Simulation summary

PBEsol+DMFT predicts that Mo1 Se4 Sn1 (Imm2) (at the lattice parameters of ZrSnSe₄) has a theoretical band-gap energy of 0.0 eV.
HSE06 hybrid DFT predicts that Cd2 Cl12 Ir2 K1 Rb1 (C2) has a theoretical band-gap energy of 3.8 eV.
HSE06 hybrid DFT predicts that Nb6 Si1 W1 (Pm3̄) has a theoretical band-gap energy of 0.0 eV.
vdW-DF3-opt2 gives Ag1 Br6 Cu1 (R3̄) a theoretical band-gap energy of 0.0 eV.
HSE06 hybrid DFT predicts that NbMoTe4 (P-3m1) (-1% biaxial strain in the (0001) plane) has a theoretical band-gap energy of 0.0 eV.
N12 gives WSe3O12 (C2) (+2% uniaxial strain along [001]) (remark: doubtful: the gap is so narrow that the bands may be crossed or inverted) a theoretical band-gap energy of 0.1 eV.
GGA-PBEsol gives Cs1 K1 Se1 Te1 (P3m1) (+2.4% strain applied along the [112̄0] axis) a theoretical band-gap energy of 0.5 eV.
GGA-PBEsol predicts that Cs2KInH4 (Cm) has a theoretical band-gap energy of 1.0 eV.
HISS gives As1 Co1 Zr1 (P4/nmm) a theoretical band-gap energy of 0.0 eV.
DD-RSH-CAM gives HfO2 (Pbcn) a theoretical band-gap energy of 7.5 eV. As measured, HfO2 (phase not stated) has a band gap of 5.6 eV.
DD-RSH-CAM gives C₁₀H₉N₃ (P1̄) (under an applied pressure of 1 GPa) a theoretical band-gap energy of 5.0 eV.
HSE06 hybrid DFT gives MnCo2Mg3 (P4/mmm) a theoretical band-gap energy of 0.0 eV.